| Formula | Space group | Method | Imaginary dielectric function ε2 (interband only) at 0.5 eV | Imaginary dielectric function ε2 (interband only) at 0.75 eV | Imaginary dielectric function ε2 (interband only) at 1 eV | Imaginary dielectric function ε2 (interband only) at 1.25 eV | Imaginary dielectric function ε2 (interband only) at 1.5 eV | Imaginary dielectric function ε2 (interband only) at 2 eV |
|---|---|---|---|---|---|---|---|---|
| Sc3Mg2Zr | #123 | r²SCAN | 59 | 50 | 38 | 26 | 20 | 16 |